First-principles data

V2O3F2 [C2/m] by r2SCAN+U+rVV10 -> bulk modulus B<sub>0</sub> 71 GPa
Mg<sub>3</sub>BeS<sub>4</sub> [P-43m, #215] by HSEsol -> E<sub>f</sub> -1.43 eV/atom